First-principles data

r2SCAN meta-GGA predicts that the (0 0 1) orthorhombic SmKF4 surface in Pnma, No. 62 (d_slab = 15.3 Å) has a net magnetization of 0.8 Bohr magnetons per atom.
r2SCAN meta-GGA gives a vanadium-on-Al substitution in tetragonal Al2Ru in I4/mmm, No. 139 (1-in-18 replacement) a substitutional energy of 1.3 eV.
r2SCAN meta-GGA predicts that monoclinic CuNi2Ru3 in C2, No. 5 has a mean atomic volume of 12 Å3/atom.
HSE06 hybrid DFT predicts that a W-on-Nb substitution (W(Nb)) (site 1 of 2) in trigonal Nb2ZrHfN4 in P3m1, No. 156 (1-in-8 replacement) has a substitutional energy of 2.4 eV.
DFT (PBEsol) predicts that the (100) surface of Pb4SnSe5 in C2/m (12.4 Å film) has an IP of 4.5 eV.
SevenNet-l3i5 (machine-learned potential) gives a neutral Br vacancy in EuBrI in Pnma (24-atom cell, from the pure elements) a ΔEf of 2.2 eV.
SOGGA gives orthorhombic YbLaSe2S in Cmc21, No. 36 a hole effective mass mh* harmonically averaged over directions of 0.499 m_0, a Voigt–Reuss–Hill shear modulus of 28.24 GPa, an E_VRH of 74.84 GPa, a max. Γ phonon freq. (computed cell) of 267.8 cm⁻¹, an energy of mixing ΔE_mix (reference states: LaYbS3 and LaYbSe3, both in space group Cmcm) of 24.18 meV atom⁻¹ and a Voigt-Reuss-Hill Poisson ratio ν_VRH of 0.325.
r2SCAN meta-GGA gives a Bi-on-Pb substitution (Bi(Pb)) in monoclinic PbCaSr2Se4 in P2/m, No. 10 (1-in-4 replacement) a substitutional energy of 2.1 eV.
PBEsol0 gives Ga substituting for Ti (site 2 of 2) in Sr4Ti3O10 in I4/mmm (16.7% Ga) (remark: doubtful: the k-mesh, or the interpolation on it, may be too coarse) a total spin magnetic moment of the cell of 0.500 Bohr magnetons.
r2SCAN meta-GGA predicts that the (0001) rhombohedral Au2Co3Ta2 surface in R-3m, No. 166 (d_slab = 6.6 Å) (remark: doubtful: the reference from which the result counts may be unsound) has a surface energy per unit area of 1.1 J m-2.
r2SCAN meta-GGA predicts that the (10-10) rhombohedral InMg5 surface in R32, No. 155 (d_slab = 9.5 Å) has a surface energy per unit area of 0.7 J m-2.
DFT (PBEsol) predicts that the (11-20) rhombohedral Ta2Hf2C3 surface in R3m, No. 160 (d_slab = 6.4 Å) has a surface energy per unit area of 3.4 J m-2.